First-principles data

1. monoclinic Ag3InHfO5 (space group Cm): r2SCAN meta-GGA volume per atom 13.8 Å³ per atom
2. cubic Mn3Si (trimanganese silicide) (space group Pm-3n): r2SCAN meta-GGA elastic shear modulus 88 GPa, Young's modulus of elasticity 193 GPa